DFT results

Task: estimate the r²SCAN result for GaIn3Te6 [R3].
Answer: calculated density 6.212 g/cm^3, average nearest-neighbor distance 2.868 Å, lattice constant a 7.394 Å, lattice parameter c 19.98 Å and average of the 4 shortest interatomic distances from the Te site 2.961 Å

Task: estimate the r²SCAN result for VTa2 [P4/nmm].
Answer: calculated density 13.80 g/cm^3, average nearest-neighbor distance 2.745 Å, lattice constant a 3.209 Å, lattice parameter c 9.643 Å and average of the 14 shortest interatomic distances from the V site 2.903 Å

Task: estimate the r²SCAN result for AlAg2BSe4 [I-4].
Answer: calculated density 5.418 g/cm^3, average nearest-neighbor distance 2.265 Å, lattice constant a 5.865 Å, lattice parameter c 10.15 Å, average distance d_avg from Al to the 4 nearest atoms 2.403 Å and average distance d_avg from B to the 4 nearest atoms 2.080 Å

Q: What does r²SCAN give for In5As2Sb3 [R3m]?
A: The calculated density is 5.564 g/cm^3, the average nearest-neighbor distance is 2.722 Å, the lattice constant a is 4.513 Å, the lattice parameter c is 55.29 Å and the average of the 4 shortest interatomic distances from the In site is 2.765 Å.

Task: estimate the r²SCAN result for GaLi3I4 [I4/mmm].
Answer: calculated density 4.162 g/cm^3, average nearest-neighbor distance 3.008 Å, lattice constant a 6.245 Å, lattice parameter c 12.24 Å and average distance d_avg from Li to the 6 nearest atoms 3.086 Å

Task: estimate the r²SCAN result for LaSrSi2 [Cmcm].
Answer: calculated density 4.340 g/cm^3, average nearest-neighbor distance 2.831 Å, lattice constant a 4.629 Å, unit-cell edge length b 13.98 Å, lattice parameter c 6.685 Å and average of the 6 shortest interatomic distances from the Sr site 3.315 Å

Q: What does r²SCAN give for MgSe [R3m]?
A: The calculated density is 3.275 g/cm^3, the average nearest-neighbor distance is 2.571 Å, the lattice constant a is 4.210 Å, the lattice parameter c is 30.71 Å and the minimum nearest-neighbour distance for Mg is 2.569 Å.
In experiments on MgSe (rock salt, Fm-3m), the density is 4.21 g/cm³.

Task: estimate the r²SCAN result for Zn6Zr [Fm-3m].
Answer: calculated density 6.308 g/cm^3, average nearest-neighbor distance 2.823 Å, lattice constant a 7.985 Å and average of the 10 shortest interatomic distances from the Zn site 2.823 Å

Task: estimate the r²SCAN result for AgBSe2 [C2/m].
Answer: calculated density 5.617 g/cm^3, average nearest-neighbor distance 2.116 Å, lattice constant a 10.81 Å, unit-cell edge length b 7.745 Å, lattice parameter c 4.024 Å and cell angle beta (conventional cell) 103.8 deg

Q: What does r²SCAN give for GaCuGe [P4/nmm]?
A: The calculated density is 6.970 g/cm^3, the average nearest-neighbor distance is 2.515 Å, the lattice constant a is 4.094 Å, the lattice parameter c is 5.855 Å and the average of the 4 shortest interatomic distances from the Ge site is 2.513 Å.

Q: What does HSE give for Ga3InPSb2As [Pmm2]?
A: The calculated density is 5.271 g/cm^3, the average nearest-neighbor distance is 2.514 Å, the lattice constant a is 4.223 Å, the unit-cell edge length b is 8.405 Å, the lattice parameter c is 5.977 Å and the average distance d_avg from As to the 4 nearest atoms is 2.531 Å.

Task: estimate the GGA-PBEsol result for ScBSe3 [R-3c].
Answer: calculated density 4.454 g/cm^3, average nearest-neighbor distance 2.097 Å, lattice constant a 6.261 Å, lattice parameter c 19.29 Å and first-shell ⟨d⟩ at the Se site 1.948 Å

Task: estimate the r²SCAN result for Li3CrMo2O6 [C2/m] (remark: not the ground state; doubtful).
Answer: calculated density 5.513 g/cm^3, average nearest-neighbor distance 2.003 Å, lattice constant a 4.863 Å, unit-cell edge length b 8.837 Å, lattice parameter c 5.297 Å and cell angle beta (conventional cell) 107.4 deg

Q: What does r²SCAN give for SnNa2Cl5F [Cm]?
A: The calculated density is 2.830 g/cm^3, the average nearest-neighbor distance is 2.309 Å, the lattice constant a is 6.179 Å, the unit-cell edge length b is 11.94 Å, the lattice parameter c is 5.761 Å and the cell angle beta (conventional cell) is 94.83 deg.

Q: What does r²SCAN give for ReW2TaP4 [P-6m2]?
A: The calculated density is 12.16 g/cm^3, the average nearest-neighbor distance is 2.455 Å, the lattice constant a is 3.260 Å, the lattice parameter c is 12.74 Å and the average of the 6 shortest interatomic distances from the Re site is 2.431 Å.

Q: What does r²SCAN give for In2NAs [R3m]?
A: The calculated density is 6.150 g/cm^3, the average nearest-neighbor distance is 2.297 Å, the lattice constant a is 3.888 Å, the lattice parameter c is 19.72 Å and the average of the 4 shortest interatomic distances from the As site is 2.569 Å.

Q: What does r²SCAN give for Nb4C3N [Cmmm]?
A: The calculated density is 7.834 g/cm^3, the average nearest-neighbor distance is 2.201 Å, the lattice constant a is 6.315 Å, the unit-cell edge length b is 8.948 Å, the lattice parameter c is 3.163 Å and the average of the 6 shortest interatomic distances from the Nb site is 2.236 Å.

Q: What does r²SCAN give for Nb2SbAu9 [P-3m1]?
A: The calculated density is 15.56 g/cm^3, the lattice constant a is 6.162 Å and the average of the 12 shortest interatomic distances from the Sb site is 2.998 Å.

Task: estimate the HSE result for anti-ReO3 Cu3N (ε_biax = +1.6% in the (110) plane).
Answer: calculated density 6.012 g/cm^3, average nearest-neighbor distance 1.917 Å, shortest N–neighbor distance in the first coordination shell 1.909 Å, first-shell N bond distance (max.) 1.940 Å and relative change in the (110) interplanar spacing -1.623 %
In experiments on unstrained Cu3N (D0_9, Pm-3m), the density is 5.84 g/cm³.

Task: estimate the GGA-PBEsol result for VTaSe5 [P-1].
Answer: calculated density 7.049 g/cm^3, average nearest-neighbor distance 2.434 Å, lattice constant a 5.789 Å, unit-cell edge length b 7.152 Å, lattice parameter c 7.903 Å and first-shell ⟨d⟩ at the Se site 2.484 Å

Q: What does r²SCAN give for TiW3 [Immm]?
A: The calculated density is 15.71 g/cm^3, the average nearest-neighbor distance is 2.713 Å, the lattice constant a is 3.158 Å, the unit-cell edge length b is 4.448 Å, the lattice parameter c is 9.021 Å and the average of the 8 shortest interatomic distances from the Ti site is 2.763 Å.

Task: estimate the r²SCAN result for Ga2Al2As3Bi [Fmm2].
Answer: calculated density 5.235 g/cm^3, average nearest-neighbor distance 2.494 Å, lattice constant a 8.263 Å, unit-cell edge length b 8.267 Å, lattice parameter c 11.65 Å and average of the 4 shortest interatomic distances from the Bi site 2.680 Å

Task: estimate the r²SCAN result for AuSr2As [Fm-3m].
Answer: calculated density 6.725 g/cm^3, average nearest-neighbor distance 3.297 Å, lattice constant a 7.615 Å and average of the 8 shortest interatomic distances from the As site 3.297 Å

Task: estimate the r²SCAN result for ZnAgCuPt [P4mm].
Answer: calculated density 12.56 g/cm^3, average nearest-neighbor distance 2.587 Å, lattice constant a 2.874 Å, lattice parameter c 6.916 Å and average of the 12 shortest interatomic distances from the Cu site 2.698 Å

Task: estimate the r²SCAN result for Al3RhIr2Mg3 [P-62m].
Answer: calculated density 7.670 g/cm^3, average nearest-neighbor distance 2.634 Å, lattice constant a 7.255 Å, lattice parameter c 3.045 Å and average of the 12 shortest interatomic distances from the Al site 2.820 Å

Q: What does r²SCAN give for Sc2Zr3N4 [P-3m1]?
A: The calculated density is 5.896 g/cm^3, the average nearest-neighbor distance is 2.257 Å, the lattice constant a is 3.228 Å, the lattice parameter c is 13.09 Å and the first-shell ⟨d⟩ at the Zr site is 2.271 Å.

Q: What does r²SCAN give for AgCsSeF6 [P312]?
A: The calculated density is 3.743 g/cm^3, the average nearest-neighbor distance is 2.124 Å, the lattice constant a is 6.054 Å, the lattice parameter c is 6.062 Å and the average of the 6 shortest interatomic distances from the Ag site is 2.451 Å.

Q: What does r²SCAN give for Zr3SiS [Cmcm]?
A: The calculated density is 5.713 g/cm^3, the average nearest-neighbor distance is 2.536 Å, the lattice constant a is 3.663 Å, the unit-cell edge length b is 11.74 Å, the lattice parameter c is 9.022 Å and the average of the 6 shortest interatomic distances from the S site is 2.524 Å.

Task: estimate the r²SCAN result for Ge4Sn3C [Pm].
Answer: calculated density 5.726 g/cm^3, average nearest-neighbor distance 2.315 Å, lattice constant a 7.065 Å, unit-cell edge length b 4.047 Å, lattice parameter c 7.108 Å and cell angle beta (conventional cell) 110.0 deg

Task: estimate the r²SCAN result for Zn4PbSSe4 [R3m].
Answer: calculated density 5.515 g/cm^3, average nearest-neighbor distance 2.470 Å, lattice constant a 4.004 Å, lattice parameter c 53.14 Å and average of the 4 shortest interatomic distances from the Pb site 2.930 Å

Q: What does r²SCAN give for ZnSnPb2Te4 [Pm]?
A: The calculated density is 5.963 g/cm^3, the average nearest-neighbor distance is 2.834 Å, the lattice constant a is 6.696 Å, the unit-cell edge length b is 4.318 Å, the lattice parameter c is 11.16 Å and the cell angle beta (conventional cell) is 107.0 deg.

Task: estimate the r²SCAN result for AuNa3I2 [I4/mmm].
Answer: calculated density 4.567 g/cm^3, average nearest-neighbor distance 3.089 Å, lattice constant a 4.466 Å, lattice parameter c 18.95 Å and average of the 6 shortest interatomic distances from the Na site 3.159 Å